{"compound": "dehydrated amorphous SiO2 with strained, exposed Si sites and 1.4 free OH/nm²", "system": "surface O atom (bonded to Si, and to Zr of the adsorbate; 0.6 Å below the adsorbate-free surface's top heavy atom) beside reacted ZrCp(NMe2)3 (split into C9H17N2Zr (on O) and C2H6N (on Si)), surface coverage 0.69 nm⁻²", "method": "r2SCAN on r2SCAN+rVV10 geometries", "remark": "one small patch, and a learned potential made the glass; the surface is metastable, as it has a lower form; other products may be lower", "atoms-in-molecules (AIM) charge on O in the ground state [e]": -1.49, "Bader charge on O in the core-hole state, including the charge of the hole [e]": -0.85}
{"compound": "non-crystalline HfO2 with 6.7 surface OH groups per square nanometer", "system": "reaction O-H* + HfCp2Me2 → O-Hf(C5H5)2Me* + CH4 (HfCp2Me2 = bis(cyclopentadienyl)dimethylhafnium) at a full inhibitor layer of acetylacetone (enol) (bound by Hacac + OH* → C5H7O2* + H2O; 3.3 per nm²), less one molecule per cell,, 1.19 nm² surface unit cell", "method": "r2SCAN+rVV10", "remark": "a spectator ligand has slipped on or left its metal; an unconfirmed saddle; one patch of a glass that a learned potential made", "H–C distance of the forming or breaking bond in the activated complex [angstrom]": 1.51, "Hf–O distance of the forming or breaking bond in the activated complex [angstrom]": 2.11, "O–H distance of the forming or breaking bond in the activated complex [angstrom]": 1.11, "Hf–C distance of the forming or breaking bond in the activated complex [angstrom]": 2.50}
{"compound": "clean Cu(111)", "system": "reaction SiMe3(NMe2) → SiMe3* + NMe2* (dissociative adsorption), surface cell area 0.88 nm²", "method": "r2SCAN+rVV10", "ZPE shift of the forward reaction barrier, from the adsorbed state [eV]": -0.06, "ΔZPE of the transition state relative to the separated reactants [eV]": -0.07, "change in the pre-reaction adsorption energy on including ZPE [eV]": -0.02, "zero-point energy correction to the reaction energy from the separated reactants to the product [eV]": -0.05}
{"compound": "asymmetric 61.9° grain boundary (1 -5 5)/(-7 -1 1) (Σ17) in fcc Au", "method": "r2SCAN", "largest void radius, taken to atomic centers with no atomic radius subtracted [angstrom]": 2.37}
{"compound": "neutral F-loss channel leading to rearranged NF2CF2⁻ in gas-phase DEA to CF3NF2", "system": "parent molecule: pentafluoromethylamine", "method": "CCSD(T)//ωB97X-D3(BJ)", "remark": "not checked against measurements", "thermodynamic energy threshold E_thr at 0 K [eV]": 0.04}
{"compound": "amorphous Ta2O5 surface carrying 4.7 × 10¹⁴ OH/cm²", "system": "band of the O-H stretch of hydrogen-bonded OH bonded to Ta (one mode per cell), 1.3 nm² supercell", "method": "rev-vdW-DF2", "remark": "not checked against measurements; one small patch, and a learned potential made the glass", "IIR per cell (E ⊥ surface) [km/mol]": 0.6}
{"compound": "the gas-phase dissociation Ni(CO) → Ni + CO", "method": "CCSD(T)//ωB97X-D3(BJ)", "remark": "not checked against measurements; some of this molecule's thresholds have a large triples correction", "ΔE_diss(0 K) [eV]": 2.01}
{"compound": "the gas-phase reaction AgI → Ag + I", "method": "a collision-limit estimate on PBE0-D3(BJ)", "remark": "not checked against measurements", "log10 k∞ (s⁻¹), upper bound, 200 °C": -11.0, "log10 k∞ (s⁻¹), upper bound, 300 °C": -6.6, "log10 k∞ (s⁻¹), upper bound, 400 °C": -3.5}
{"compound": "the reaction CH3OH* → CH3* + OH* on Ir(111)", "method": "harmonic transition-state theory on optB88-vdW//rev-vdW-DF2", "remark": "the same calculation in rev-vdW-DF2 missed its lab check on barriers", "200 °C forward rate constant, log10(k/s⁻¹)": -8.4, "300 °C forward rate constant, log10(k/s⁻¹)": -4.6, "400 °C forward rate constant, log10(k/s⁻¹)": -1.9, "log10 of the reverse rate constant in s⁻¹ at 300 °C, per site at unit coverages": -5.7, "log10 of the reactive uptake coefficient per gas-surface collision at T = 300 °C": -15.1}
{"compound": "Si(110) covered with hydrogen except at the reacting site", "system": "band of the Si-H stretch of SiH bonded to three Si (2 modes per cell) at the reacting site after the step SiH2Cl2(g) → SiH2Cl* + Cl* (at two bonded surface atoms (bare Si and bare Si)), 1.3 nm² supercell", "method": "rev-vdW-DF2", "remark": "the product may have lower forms", "average interatomic distance in the bonds that stretch [angstrom]": 1.502}
{"compound": "β-Si3N4", "system": "oxygen substitutional on nitrogen, site: N 2c (3-fold axis), charge state: +1, 1E20 defects/cc, w/o free-carrier scattering, directional avg.", "method": "r2SCAN + T-matrix and Boltzmann transport", "remark": "this method missed its lab check on dopants that give free carriers; the defect's scattering is probably a little low; this method makes the pure crystal's conductivity far too high", "lattice thermal conductivity κL at 300 K including only the force-constant perturbation of the defect [W/m-K]": 188}
{"compound": "monolayer of PtSe2 sliding over an identically oriented SnS2 monolayer from the AbC AbC to the AbC BcA arrangement", "system": "stacking sequence read from the bottom up, capital letters denote anions, lattice-matched by strain", "method": "HSE06-D3(BJ) on r2SCAN+rVV10 geometries", "remark": "not checked against measurements", "change in the electrostatic potential step (top vacuum minus bottom vacuum) [mV]": 78.2, "switchable 2D polarization (half the absolute change in out-of-plane dipole moment per unit area) [pC/m]": 0.346}
{"compound": "Ti5Si3", "space_group": "P63/mcm", "system": "Sn on Si's site, rich limits set by the pure elements or spontaneous vacancies, ignoring other compounds", "method": "r2SCAN", "remark": "not checked against measurements", "E_sol(Sn), Ti-rich, μ_Sn = E_bulk(Sn) [eV]": -0.76, "E_sol(Sn), Si-rich, μ_Sn = E_bulk(Sn) [eV]": 1.42}
{"compound": "bare W(110)", "system": "reaction Mo(CO)6 → Mo(CO)5* + CO* at a full inhibitor layer of butyl(dimethylamino)dimethylsilane (bound by SiMe2(nBu)(NMe2) → SiC8H20N* + ½ H2; 2.0 per nm²), less one molecule per cell,, 1.48 nm² cell, gas at 10 Pa", "method": "transition-state theory on r2SCAN+rVV10", "remark": "not checked against measurements; from a constrained structure, not a true saddle; its electronic state is in doubt; with estimated vibrations", "log10 of net reaction events per site per second at 150 °C, disregarding competing reactions": 4.2, "log10 of net reaction events per site per second at 250 °C, disregarding competing reactions": 4.2, "log10 of net reaction events per site per second at 350 °C, disregarding competing reactions": 4.1}
{"compound": "amorphous 1:2:1 indium-gallium-zinc oxide", "system": "Ga atom (bonded to 4 O; 2.96 Å from the defect) at interstitial H (charge -1; as H on metal; nearest metals Ga at 1.5 Å, Ga at 2.7 Å, In at 2.8 Å, Ga at 3.0 Å and Ga at 3.0 Å)", "method": "r2SCAN", "remark": "such values missed their lab check; a learned potential made the glass; usually not the lowest form at this charge; includes a lasting rearrangement of the glass", "gallium-71 quadrupolar coupling C_Q [MHz]": -25.9, "quadrupolar asymmetry": 0.60}
{"compound": "hydroxylated α-Al2O3(0001) slab bearing 15.3 bridging OH per square nanometer of surface", "system": "band of the O-C stretch of CH3 bonded to O (mixed with the rock of CH3 bonded to O; the higher in wavenumber of 2 such; one mode per cell) at the reacting site after the step O-H* + Hf(OMe)4 → O-Hf(OMe)3* + MeOH, 1.4 nm² supercell", "method": "PBEsol", "remark": "the product may have lower forms", "average interatomic distance in the bonds that stretch [angstrom]": 1.388}